Simulation summary

## Mn2CoSn in #216, (111) in-plane biaxial strain of +2%
DFT (r2SCAN) results
density of states within about 0.2 eV of the Fermi level: 0.185 states/eV per atom
mean Fermi velocity: 9.080 10⁵ m/s
energy relative to the unstrained cell: 9.413 meV/atom
mean in-plane stress, positive in tension: 5.038 GPa

## AlB2AsPSb in #8
MVS results
hole mass (harmonic mean over directions): 0.284 m_e